Simulation summary

Calculations on ordered Mo<sub>0.5</sub>W<sub>0.5</sub>O<sub>3</sub> in Amm2, #38 (+0.8% biaxial strain in the (001) plane) with GGA-PBEsol yield a strain energy E<sub>s</sub> of 1.602 meV per atom and an average in-plane stress (tensile positive) of 2.288 GPa.

Calculations on Ga<sub>5</sub>N<sub>2</sub>P<sub>2</sub>As in R3m, #160 (+2% uniaxial strain along [0001], other dimensions held) with PET-MAD-S 1.6 (machine-learned potential) yield a strain energy E<sub>s</sub> of 4.367 meV per atom and a σ<sub>uniaxial</sub> (tensile > 0) of 4.100 GPa.

With PET-MAD-S 1.6 (machine-learned potential), we obtain for epsilon-FeSi-type nickel monosilicide (-0.8% biaxial strain in the (001) plane) a strain energy E<sub>s</sub> of 0.170 meV per atom and an average in-plane stress (tensile positive) of -0.223 GPa.

Calculations on wurtzite gallium nitride in P6<sub>3</sub>mc, #186 (-1.5% biaxial strain in the (11-20) plane) with PBE+D3 yield a strain energy E<sub>s</sub> of 6.187 meV per atom and an average in-plane stress (tensile positive) of -5.553 GPa.

Calculations on the Li-La-In compound LiLaIn<sub>6</sub> in P4/mmm, #123 (+3% uniaxial strain along [110], other dimensions held) with GGA-PBEsol (remark: doubtful: the k-mesh, or the interpolation on it, may be too coarse) yield a strain energy E<sub>s</sub> of 3.961 meV per atom and a σ<sub>uniaxial</sub> (tensile > 0) of 1.889 GPa.

Calculations on the lanthanum yttrium aluminum sulfide LaYAl<sub>2</sub>S<sub>6</sub> in R32, #155 (+2.4% biaxial strain in the (0001) plane, other dimensions held) with GGA-PBEsol yield a strain energy E<sub>s</sub> of 15.06 meV per atom and an average in-plane stress (tensile positive) of 5.020 GPa.

Calculations on ordered W<sub>0.25</sub>Mo<sub>0.75</sub>S<sub>2</sub> in Cm, #8 (-1% uniaxial strain along [010]) with GFN1-xTB (tight binding) (remark: doubtful: it relaxed to a cell whose proportions differ from the given one's by over 8%) yield a strain energy E<sub>s</sub> of 0.840 meV per atom and a σ<sub>uniaxial</sub> (tensile > 0) of -1.582 GPa.

Calculations on Ba2BiTaO6 in Pmm2 (+3% uniaxial strain along [001], other dimensions held) with PET-MAD-S 1.6 (machine-learned potential) yield a strain energy E<sub>s</sub> of 3.351 meV per atom and a σ<sub>uniaxial</sub> (tensile > 0) of 1.769 GPa.

With GGA-PBE, we obtain for m-zirconia (+3% biaxial strain in the (001) plane, other dimensions held) a strain energy E<sub>s</sub> of 28.37 meV per atom and an average in-plane stress (tensile positive) of 11.79 GPa.

Calculations on spinel Y<sub>2</sub>CdS<sub>4</sub> (+1% biaxial strain in the (001) plane, other dimensions held) with PET-OMAD-S (machine-learned potential) yield a strain energy E<sub>s</sub> of 2.140 meV per atom and an average in-plane stress (tensile positive) of 1.380 GPa.

Calculations on cubic calcium titanate in Pm-3m, #221 (+1% biaxial strain in the (001) plane) with PET-OMat-S (machine-learned potential) yield a strain energy E<sub>s</sub> of 2.588 meV per atom and an average in-plane stress (tensile positive) of 3.456 GPa.

With PET-OMAD-S (machine-learned potential), we obtain for the Al-Cu compound AlCu in P4/mmm, #123 (-2% biaxial strain in the (110) plane) (remark: doubtful: it relaxed to a cell whose proportions differ from the given one's by over 8%) a strain energy E<sub>s</sub> of 8.050 meV per atom and an average in-plane stress (tensile positive) of -4.931 GPa.